r2SCAN meta-GGA run on LaRhIrO₆ [P3̄1c, trigonal], 193Ir Mössbauer spectrum finished: nuclear quadrupole splitting of Ir = 1.37 mm/s, V_zz at the Ir nucleus = 8.90 ×10²¹ V/m², EFG asymmetry parameter η at the Ir site = 0.00
HSE06 + spin-orbit coupling run on K₃BAs₂ [C2/c, monoclinic] finished: thermoelectric power of the undoped crystal at 900 K with density-of-states scattering = -580 μV K⁻¹
r2SCAN + spin-orbit coupling run on Cu₂P₇ [C2/m, monoclinic] (remark: The undoped crystal's own electrons and holes change the coefficient by 10 μV/K or more up to 10¹⁸ per cm³ at 900 K, and the second set's often at heavier doping and lower temperature too. Those values hang on the gap, and on giving electrons and holes the same relaxation time. r2SCAN usually makes a gap too narrow) finished: S (undoped, 900 K) = 38 μV K⁻¹
r2SCAN + spin-orbit coupling run on Fe₂Pt [Pnma, orthorhombic] finished: orbital moment μ_L of Pt for spins parallel to the a axis = 0.091 Bohr magnetons, local orbital moment on Pt for spin quantisation along the c axis = 0.089 Bohr magnetons
r2SCAN+U run on ZnCo₃F₈ [C222, orthorhombic] finished: Curie-Weiss temperature θ_CW = -55 K
r2SCAN+rVV10 run on Sr₆Bi₃O₂ [I4/mmm, tetragonal], neutral Sr vacancy, site 4e at 0 0 0.31, Sr-rich finished: unrelaxed defect formation energy = 5.69 eV
r2SCAN meta-GGA run on PtSn₄ [P4/nbm, tetragonal] finished: V_zz at the Pt nucleus = 6.00 ×10²¹ V/m², EFG asymmetry parameter η at the Pt site = 0.00
r2SCAN + spin-orbit coupling run on SrFe12O19 [P63/mmc] finished: anisotropy constant K = 0.28 MJ/m³, magnetocrystalline anisotropy energy = 0.051 meV per magnetic atom, anisotropy field B_a = 1.1 T, dimensionless magnetic hardness (κ) = 0.89, upper limit of the energy product = 90 kJ/m³ [expt.: magnetic anisotropy constant 0.35 MJ/m³ (magnetoplumbite, uniaxial Ku)]
r2SCAN meta-GGA run on Sc₂FeAuC [P4/mmm, tetragonal] finished: V_zz at the Au nucleus = 4.75 ×10²¹ V/m², EFG asymmetry parameter η at the Au site = 0.00, unsigned quadrupole coupling constant (QCC) of Au = 62.8 MHz, highest pure quadrupole resonance frequency of gold = 31.4 MHz
HSE06 hybrid DFT run on Li₂NiAlO₄ [P2/m, monoclinic] finished: max abs(m) in Ni atomic spheres = 1.68 Bohr magnetons
HSE06 + spin-orbit coupling run on Sb₂SeS₂ [C2/m, monoclinic] finished: n_i(600 K) = 1.4e+14 cm⁻³
r2SCAN with HSE06 band edges run on SrGa₂O₄ [P2₁/c, monoclinic], Mg incorporated on the Ga sublattice, site 4e at 0.4 0.63 0.59, in the growth that favours it most finished: defect formation energy at mid-gap = 0.95 eV